CaPtAu3 (Cmcm, No. 63) was studied in DFT (r2SCAN), where its real part of the dielectric function at 633 nm equals -1.8 and its Im(ε) at 633 nm equals 18.
Si2Te3 (disilicon tritelluride) (P-31m, No. 162) was studied in r²SCAN+rVV10, where its ħω_p (intraband, unscreened) equals 2.55 eV, its smallest principal Drude plasma energy ħω_p equals 1.88 eV, its lowest-energy plasmon equals 17.08 eV, its opaque-surface solar absorptance α_sol equals 61 %, its daylight transmission at 10 nm thickness equals 31 % and its spectral width of the indefinite-permittivity range equals 0.00 eV.
Within DFT (r2SCAN), CaMg2Ga4 (C2/c, No. 15) is found to have an elastic constant C46 of -0.7 GPa.
Sr2MnSnO6 (Fm-3m, No. 225) was studied in r²SCAN+U, where its cell volume per atom equals 12.1 Å³ per atom.